With r2SCAN meta-GGA, we obtain for Na<sub>10</sub>CaSi<sub>12</sub> (I-43m) a mean electron mass of 0.64 electron masses.
With r2SCAN+U, we obtain for Na<sub>3</sub>Cr<sub>3</sub>MoO<sub>8</sub> (C2/m) a mean electron mass of 2.40 electron masses.
With r2SCAN+rVV10, we obtain for C<sub>20</sub>H<sub>36</sub>NiS<sub>8</sub> (P-1) a mean electron mass of 8.40 electron masses.
Calculations on C<sub>17</sub>H<sub>17</sub>ClO<sub>4</sub> (P-1) with r2SCAN+rVV10 yield a mean electron mass of 3.80 electron masses.